Simulation summary

Compound	Case	Method	Remark	ΔE_el for the reaction [eV]	Thermodynamic driving force as ΔG of reaction at 200 °C, each gas at 1 bar [eV]	Thermodynamic driving force as ΔG of reaction at 300 °C, each gas at 1 bar [eV]	Thermodynamic driving force as ΔG of reaction at 400 °C, each gas at 1 bar [eV]
the reaction Ru(cymene)(chd)(g) + O2(g) → Ru(s) + cyclo[C(C(CH2)(CH3))CHCHC(CH3)CHCH](g) + C6H6(g) + 2 H2O(g)	chd: 1,3-cyclohexadiene, cymene: p-cymene	r²SCAN+rVV10//rev-vdW-DF2	this method missed its lab check, putting depositions too far uphill	-4.24	-5.96	-6.30	-6.64
reaction Ni(EtCp)2(g) + Al(CH3)3(g) → NiAl(s) + 2 cyclo[C(CHCH3)CHCHCHCH](g) + 3/2 C2H4(g) + 5/2 H2(g)	-	rev-vdW-DF2	this method missed its lab check, putting depositions too far uphill	1.64	-1.21	-1.69	-2.18
the reaction 2 Ni(EtCp)2(g) + 3 [Al(CH3)2Cl]2(g) + 5/2 H2(g) → Ni2Al3(s) + 3 Al(CH3)Cl2(g) + 4 cyclo[C(CHCH3)CHCHCHCH](g) + 9 CH4(g)	-	RPBE//rev-vdW-DF2	this method missed its lab check, putting depositions too far uphill	-3.83	-9.26	-10.37	-11.46
the reaction 5 Mo((CH3)3CN)2(N(CH3)2)2(g) + 3 SiHCl3(g) → Mo5Si3(s) + 15/2 CH3C(CH2)CH3(g) + 10 CH3NCH2(g) + 10 HCN(g) + 12 H2(g) + 9 HCl(g)	-	RPBE//rev-vdW-DF2	this method missed its lab check, putting depositions too far uphill	31.17	-2.36	-8.27	-14.20
the reaction Ru(C6H6)(chd)(g) + AlH(CH3)2(g) → RuAl(s) + 2 C6H6(g) + 1/2 H2(g) + 2 CH4(g)	chd: 1,3-cyclohexadiene	r²SCAN+rVV10//rev-vdW-DF2	this method missed its lab check, putting depositions too far uphill	-4.24	-5.56	-5.82	-6.08
reaction MoOCl4(g) + 3 HCOOH(g) → Mo(s) + 3 CO2(g) + 4 HCl(g) + H2O(g)	-	RPBE//rev-vdW-DF2	this method missed its lab check, putting depositions too far uphill	0.33	-2.46	-2.96	-3.46
reaction Co(iPr-amd)2(g) + 3 SiH2I2(g) → CoSi2(s) + 2 HiPr-amd(g) + SiI2(g) + 4 HI(g)	HiPr-amd: N,N'-diisopropylacetamidine, iPr-amd: N,N'-diisopropylacetamidinate	optB88-vdW//rev-vdW-DF2	this method missed its lab check, putting depositions too far uphill	0.88	-1.19	-1.61	-2.03
reaction 7/2 [Al(N(CH3)2)3]2(g) + ZrBr4(g) → ZrAl3(s) + 4 Al(N(CH3)2)2Br(g) + 13 CH3NCH2(g) + 13/2 H2(g)	-	RPBE//rev-vdW-DF2	this method missed its lab check, putting depositions too far uphill	17.35	0.18	-2.87	-5.94
the reaction TiCl4(g) + 12 SiH2I2(g) → TiSi2(s) + 6 SiI4(g) + 4 SiH3Cl(g) + 6 H2(g)	-	rev-vdW-DF2	this method missed its lab check, putting depositions too far uphill	-0.27	-0.96	-1.08	-1.20
the reaction Ni(CH2CHCH2)Cp(g) + 3 H2(g) → Ni(s) + 4 C2H4(g)	-	RPBE//rev-vdW-DF2	this method missed its lab check, putting depositions too far uphill	-0.93	-1.04	-1.14	-1.23
reaction HfBr4(g) + 3/2 (CH3)3CNH2(g) → HfN(s) + CH3C(CH2)CH3(g) + 1/2 CH3C(CH3)NH(g) + 1/4 C2H4(g) + 4 HBr(g)	-	rev-vdW-DF2	this method missed its lab check, putting depositions too far uphill	4.21	1.49	1.05	0.60
reaction CoCp(CO)2(g) + 9/2 chd(g) → Co(s) + 9/2 C6H6(g) + 5/2 C2H4(g) + 2 CO(g) + 2 H2(g)	chd: 1,3-cyclohexadiene	r²SCAN+rVV10//rev-vdW-DF2	this method missed its lab check, putting depositions too far uphill	0.88	-3.29	-4.02	-4.76
the reaction Cu(hfac)(vtms)(g) + 1/2 SiH4(g) → Cu(s) + 1/2 SiH3OC(CF3)(CHC(CF3)(O))(g) + 1/2 Hhfac(g) + vtms(g)	Hhfac: hexafluoroacetylacetone (enol), hfac: hexafluoroacetylacetonate, vtms: vinyltrimethylsilane, SiC5H12	optB88-vdW//rev-vdW-DF2	this method missed its lab check, putting depositions too far uphill	-0.09	-0.61	-0.72	-0.83
reaction 3/4 Pt(s) + H2O2(g) → 1/4 Pt3O4(s) + H2O(g)	-	r²SCAN+rVV10//rev-vdW-DF2	not checked against measurements	-2.16	-2.05	-2.03	-2.00
the reaction 3 HfCpCl3(g) + 11/2 (CH3)2NNH2(g) → Hf3N4(s) + 3 CpH(g) + 11/2 CH3NCH2(g) + 3/2 H2(g) + 1/2 N2(g) + 9 HCl(g) + 1/2 NH3(g)	-	optB88-vdW//rev-vdW-DF2	this method missed its lab check, putting depositions too far uphill	7.20	-2.28	-3.85	-5.43
reaction Mo((CH3)3CN)2(N(CH3)2)2(g) + N2H4(g) → MoN(s) + 2 CH3C(CH2)CH3(g) + 4 HCN(g) + 7 H2(g) + 1/2 N2(g)	-	r²SCAN+rVV10//rev-vdW-DF2	this method missed its lab check, putting depositions too far uphill	8.51	-1.05	-2.64	-4.24